- ZnAl2O4 spinel [Fd-3m], (100) surface, another cut: DFT-r2SCAN (remark: may be polar) surface energy per unit area 2.29 J/m2
- (11-20) rhombohedral Ba8La15WO32 surface [R-3m, #166]: DFT-r2SCAN (remark: may be polar) surface energy per unit area 0.78 J/m2
- (111) melilite-type La2Be2GeO7 surface: DFT-r2SCAN surface energy per unit area 1.18 J/m2
- (101) monoclinic MgHg2Te3 surface [Cc, #9]: DFT-r2SCAN surface energy per unit area 0.22 J/m2